Simulation summary

Th2AlC2 (space group I4/mmm) | r2SCAN+rVV10 | density ρ: 9.24 g/cm3 | E_hull (compound itself excluded from the hull): -18 meV/atom | cohesive energy per atom: 6.85 eV atom⁻¹ | DOS at E_F: 0.34 per eV per atom
Sr2Zn2As3 (space group C2/m) | HSE06 | computed band gap: 0.66 eV
HgGa4As4Se (space group R3m) | G0W0 from r2SCAN (with r2SCAN's spin-orbit coupling added) | computed lowest direct energy gap at the G0W0 level including spin–orbit interaction: 0.88 eV | lowest direct bandgap relative to the fundamental bandgap (one-shot GW with spin-orbit interaction): 0.00 eV
BaRh2Zn3 (space group Cmcm) | r2SCAN+rVV10 | ΔE_f: -0.41 eV atom⁻¹
BiCd2AlO6 (space group R3) | an optimally tuned hybrid with spin-orbit coupling | computed band gap: 2.55 eV
Y3Pt2Zn3 (space group Cmcm) | r2SCAN | ΔE_f: -0.85 eV atom⁻¹
CaSiTeO6 (space group P312) | r2SCAN | STH level depth: 2.20 eV | hole self-trapping energy: 0.884 eV
NdBi2O4Cl (space group P4/mmm) | HSE06 (remark: 4f levels left out) | computed band gap: 2.25 eV
PbP7 (space group P2_1/c) | r2SCAN | volume: 22.5 Å^3/atom
GaHf4N3 (space group P63/mmc), (10-11) surface | r2SCAN | E_surf: 2.09 J/m^2
Hg4SiSe6 (space group Cc) | HSE06 | computed band gap: 0.75 eV
LiTa11Si24 (space group C2), element: Li | r2SCAN, harmonic | lowest zone-centre optical mode frequency calculated with r2SCAN (negative if imaginary): 107 1/cm | r2SCAN wavenumber of the highest optical mode at Γ excluding the non-analytical term: 463 1/cm | lowest cell-doubling phonon frequency (r2SCAN, negative if imaginary): 71 1/cm | r²SCAN minimum phonon frequency (negative if imaginary, otherwise set to 0): 0 1/cm | highest lattice vibrational frequency from the r2SCAN meta-GGA: 463 1/cm | r²SCAN mean phonon frequency: 259 1/cm
Sr2LaN2 (space group R-3m) | rev-vdW-DF2 | volume: 24.5 Å^3/atom
AgZnGaS3(0 1 1) (space group C222_1) | r2SCAN | E_surf: 0.46 J/m^2
Hf3Cu2Ge3(1 3 0) (space group Cmcm) | RPBE (remark: on (130), next to Hf) | RPBE activation energy for CO2* dissociation: 1.07 eV | RPBE energy of the CO2 dissociation transition state relative to the gas-phase molecule and clean surface: -0.91 eV
LiBa2In3 (space group Cm) | r2SCAN+rVV10 | incompressibility: 29 GPa
Ag2SnTe2Se(1 0 0) (space group Cmc2_1) | r2SCAN+rVV10 | ionisation energy: 5.06 eV
Ag16Sn7WTe8S16 (space group Fmm2) | r2SCAN+rVV10 | volume: 26.5 Å^3/atom
La2NpO6(2 0 1) (space group C2/m) | r2SCAN | E_surf: 0.79 J/m^2
HfWO4(1 0 0) (space group Cmmm) | r2SCAN | vacuum work function: 4.41 eV
PtBiSb (space group P213), (110) surface | r2SCAN | E_surf: 0.86 J/m^2
La2Cu5Ga3 (space group Pm) | r2SCAN | magnetic moment: 0.00 μB/atom
Ga4Al2O9 (space group P-3c1) | HSE06 | n-type Fermi surface complexity factor N_v*K* from HSE06: 1 | smallest principal electron effective mass (HSE06): 0.31 m0 | maximum eigenvalue of the electron effective mass tensor at the HSE06 level: 0.33 m0 | minimum vertical separation between the two lowest conduction bands near the CBM (HSE06): 1.17 eV | assured electron complexity factor (HSE06): 1 | assured electron density-of-states effective mass (HSE06): 0.31 m0
ScAsS (space group P4/nmm), neutral S vacancy (V_S), S-rich | r2SCAN | formation energy: 2.77 eV